We ran r2SCAN on Ta3CS3 [P2_1/m] and found that its average QTAIM charge of Ta is 1.75 e, its average QTAIM charge of C is -2.05 e and its average QTAIM charge of S is -1.07 e.
When La17Al4V9N33 [F-43m] is calculated with r2SCAN, the enthalpy of formation is -1.5 eV/atom.
When InBi2 [P2_1/m] is calculated with r2SCAN+rVV10, the average Bader volume of In is 26.1 Å³ and the average Bader volume of Bi is 34.7 Å³.
When Mg3Ir2PdIn3 [P-62m] is calculated with r2SCAN, the Re ε_r at 633 nm wavelength is -7.4 and the imaginary permittivity ε″ at 633 nm is 12.
When OsSbSe [P21/c] is calculated with GW (G₀W₀@r2SCAN), the theoretical band gap E_g is 1.4 eV.
We ran r2SCAN on LaRh2GaSi [I4mm] and found that its mean imaginary part of the interband dielectric function from 800 to 2500 nm is 27.
When VFe2Pt2 [C2/m] is calculated with r2SCAN, the NN Fe–Pt separation is 2.65 Å and the NN V–Fe separation is 2.67 Å.
When LiSr2Co2N3 [C2/c] is calculated with r2SCAN shifted to the HSE06 gap, the refractive index in the long-wavelength limit is 2.80, the high-frequency relative permittivity is 7.82, the refractive index at a wavelength of 589 nm is 3.69, the long-wavelength birefringence is 0.779, the refractive-index anisotropy at 589 nm is 1.417 and the direct absorption edge (α = 1 μm⁻¹) is 2.03 eV.
When Sr3CoTaO7 [Fmm2] is calculated with r2SCAN+U, the average QTAIM charge of Sr is 1.61 e, the average QTAIM charge of Co is 1.68 e, the average QTAIM charge of Ta is 3.00 e and the average QTAIM charge of O is -1.36 e.
When half-Heusler TiPtSn [F-43m] is calculated with r2SCAN with spin–orbit coupling, the SOC-induced split-off energy of the valence band is 0.45 eV, the VB spin splitting is 0.00 meV and the spin splitting Δ_CB is 0.00 meV.
When Cs2UO2F4 [C2/m] is calculated with r2SCAN, the hole effective mass along [101] is 8.5 m_0 and the m_h* along b is 28 m_0.
We ran r2SCAN on MgSc2NbN4 [P2/m] and found that its second-order elastic constant C11 is 489 GPa, its second-order elastic constant C12 is 112 GPa, its second-order elastic constant C13 is 99.9 GPa, its second-order elastic constant C22 is 458 GPa, its second-order elastic constant C23 is 109 GPa and its second-order elastic constant C33 is 450 GPa.
When NaBiCdO4 [Imma] is calculated with r2SCAN, the m_h* along b is 1.2 m_0, the hole effective mass along the c axis is 12 m_0 and the effective hole mass parallel to a is 28 m_0.
We ran r2SCAN+U on K2TlUCl6 [C2/m] and found that its U-site μ_spin magnitude (incl. SOC) is 2.59 μ_B and its total spin magnetization with SOC is 2.90 μB per formula unit.
We ran r2SCAN+rVV10 on C24H38N4NiO4P2S4 [P-1] and found that its 2p orbital population per N atom (occupied states) is 3.2, its band center ε_2p − E_VBM of occupied N states is -5.06 eV, its 1s orbital population per H atom (occupied states) is 0.7, its band center ε_1s − E_VBM of occupied H states is -5.79 eV, its 3d orbital population per Ni atom (occupied states) is 8.4 and its band center ε_3d − E_VBM of occupied Ni states is -2.01 eV.
We ran r2SCAN on IrF3 [R-3c] and found that its electron density-of-states effective mass is 11 m_0, its CB effective density of states at 300 K is 8.8e+20 cm⁻³, its energy separation between the two lowest conduction bands is 0.11 eV, its effective mass of holes is 2.7 m_0, its m_h* (DOS) is 2.4 m_0 and its valence-band effective DOS at 300 K is 9.6e+19 cm⁻³.